With DD-RSH-CAM with spin-orbit coupling, we obtain for Ca₂Pt₃O₈ (R3̄m, No. 166) a calculated bandgap energy of 4.22 eV. Calculations on the Pm3̄m SrTiO₃ (110)/R3̄ CaPtF₆ (011̄2) heterointerface with r2SCAN+rVV10 with HSE06 band edges yield a valence band offset Ev(film) − Ev(substrate) of 1.66 eV and a conduction band offset Ec(film) − Ec(substrate) of 0.347 eV. With r²SCAN, we obtain for an IrGe contact on Si (110) an interfacial energy γ of -0.0705 J/m^2. Calculations on the Im3̄m Ta (110)/P3̄m1 La₂O₂S (0001) interface, coincidence cell 2 with r2SCAN+rVV10 yield a closest atomic contact across the interface of 2.00 Å and an interfacial dipole shift of 2.78 eV. With r2SCAN+rVV10 with HSE06 band edges, we obtain for the R3m InGaZnO₄ (112̄0)/P4₂/mnm MgSb₂O₆ (101) heterointerface a valence band offset Ev(film) − Ev(substrate) of 0.821 eV and a conduction band offset Ec(film) − Ec(substrate) of 0.535 eV. Calculations on a V contact on CdZnTe₂ (001) with r2SCAN with HSE06 band edges (remark: this method failed a lab check: a barrier's change between two contacts on one III–V crystal; this method failed a lab check: a barrier's change between two nitrides or other such compounds on Si or Ge) yield an n-type SBH of 0.880 eV and a p-type SBH of 0.597 eV. Calculations on the Fm3̄m MgSe (100)/Pnma InSbS₃ (001) heterointerface with r2SCAN+rVV10 with HSE06 band edges yield a valence band offset Ev(film) − Ev(substrate) of 0.968 eV and a conduction band offset Ec(film) − Ec(substrate) of 1.35 eV. Calculations on Pm-3m BaNbO3(100) on F-43m InP(100), fit 2 with r2SCAN+rVV10 with HSE06 band edges (remark: this method failed a lab check: a barrier's change between two metals on one substrate) yield an n-type SBH of 0.0787 eV and a p-type SBH of 1.30 eV. Calculations on the P6₃/mcm Sc₅Ge₃ (0001)/R3̄m Bi₂Te₃ (0001) interface with r2SCAN+rVV10 yield a closest atomic contact across the interface of 2.84 Å and an interfacial dipole shift of -1.77 eV. With r2SCAN+rVV10, we obtain for Fd-3m NdPt2(110) on Fd-3m PrPt2(110) an ideal work of separation (W_sep) of 3.82 J/m^2, a closest atomic contact across the interface of 2.74 Å and a work function difference (film minus the substrate) of 0.705 eV. With r2SCAN+rVV10 with HSE06 band edges, we obtain for the Pmc2₁ AlInN₂ (100) [wurtzite (11-20)]/R3̄m CdCN₂ (112̄0) heterointerface a valence band offset Ev(film) − Ev(substrate) of 0.882 eV and a conduction band offset Ec(film) − Ec(substrate) of -0.200 eV. With r2SCAN+rVV10, we obtain for P63/mmc Zn(0001) on Pnma FeB(001) an ideal work of separation (W_sep) of 2.31 J/m^2, a closest atomic contact across the interface of 2.22 Å and a work function difference (film minus the substrate) of -0.541 eV. With r2SCAN+rVV10, we obtain for the Fm3̄m Ag (110)/F4̄3m Li₂AgSb (110) interface, coincidence cell 2 a closest atomic contact across the interface of 2.57 Å and an interfacial dipole shift of 0.203 eV. With r2SCAN+rVV10, we obtain for the C2/m TaSb₂ (001)/P6₃mc ZnO (112̄0) interface (remark: this method failed a lab check: work of separation) an ideal work of separation (W_sep) of 2.05 J/m^2. Calculations on the Fm3̄m Au (100)/Pbcn AlTaO₄ (010) interface with r2SCAN+rVV10 yield a closest atomic contact across the interface of 2.43 Å and an interfacial dipole shift of 0.336 eV. With r2SCAN+rVV10, we obtain for the Fm3̄m Mg₂Ge (110)/Fm3̄m MgO (100) interface an ideal work of separation (W_sep) of 0.491 J/m^2, a closest atomic contact across the interface of 2.10 Å and an interfacial dipole shift of 1.27 eV.